Computed values

Formula	Case	Theory	Remark	net Bader charge of the adsorbate [e]	Work function change upon adsorption, ΔΦ [eV]	Harmonic ν_max of the adsorbate [cm-1]
CH₂OH adsorbed on Ru(10-15) precovered with 1.2 dmpd per nm²	1.69 nm² cell, dmpd: 2,4-dimethylpentadienyl	rev-vdW-DF2	-	-0.24	-0.04	3274
Ni(Me-amd)2 adsorbed on Al/Ni-terminated NiAl(110) precovered with 2.4 Me-amd per nm²	1.64 nm² cell, Me-amd: N,N'-dimethylacetamidinate	rev-vdW-DF2	an adsorbed state may be short-lived	-1.90	-0.32	3059
atomic H on Al-terminated RuAl(100) with 13.6 H per nm² preadsorbed	in-plane cell area 1.61 nm²	rev-vdW-DF2	-	-0.68	0.24	1836
Ir(Me-amd)(CO)2 adsorbed on Ir(111) precovered with 23.6 B per nm²	1.61 nm² cell, Me-amd: N,N'-dimethylacetamidinate	rev-vdW-DF2	the surface itself rearranges; the layer rearranges into a higher form than its reference, and a lower one may exist; the search may have missed a lower arrangement of the layer	-1.06	-0.96	3049